Simulation summary

compound  symmetry  case  theory  remark  spin-resolved residual resistivity for spin aligned with the starting magnetization [micro-ohm cm]  ρ_0↓ (↓ = spin antiparallel to the starting moments) [micro-ohm cm]
CoAl  No. 221  randomly distributed O interstitials, defect-to-lattice-site ratio 2.8:100, initial spin moments aligned parallel, no thermal displacements, directional average  PBEsol + Kubo-Greenwood  not checked against measurements; the interstitials may not be on their most stable site; another site could change it twofold or more  200  200
Cr3Si  No. 223  disorder due to antisite defects, Bragg–Williams S = 0.75 (1 perfect order, 0 complete disorder), ferromagnetic initial moments, no thermal vibrations, orientationally averaged  PBEsol + Kubo-Greenwood  not checked against measurements  200  200
Ni3Al  No. 221  random substitution of aluminum by nickel, 12% Al-site defects, equivalent to 2.9 in every 100 lattice sites, spins initialized ferromagnetically, lattice vibrations neglected, direction-averaged  PBEsol + Kubo-Greenwood  the extrapolation to zero broadening is over 20% unsure; spin-orbit coupling, which is left out, would probably raise it; functionals differ widely on it; any ferromagnetism of this host is weak, and may not be real  66  83
TiSi  No. 62  disorder due to antisite defects, Bragg–Williams S = 0.90 (1 perfect order, 0 complete disorder), ferromagnetic initial moments, no thermal vibrations, orientationally averaged  LDA + Kubo-Greenwood on PBEsol geometries  not checked against measurements; may be somewhat high, as the method gives the perfect crystal a resistivity too; the host has few or slow carriers, so it may be off severalfold; relaxed without spin  340  340